First-principles data

| Crystal | Space group | System | Method | Result |
|---|---|---|---|---|
| cubic intermetallic TiNiCuAl | F$\bar{4}$3m, no. 216 | - | DFT (PBEsol) | mean atomic volume 13 Å³ per atom |
| tetragonal BaSe$_2$S | P$\bar{4}$2$_1$m, no. 113 | -2% uniaxial strain along [100] | DFT (PBEsol) | E(ε) − E(0) 1.088 meV atom⁻¹; σ (uniaxial, tension positive) -0.655 GPa |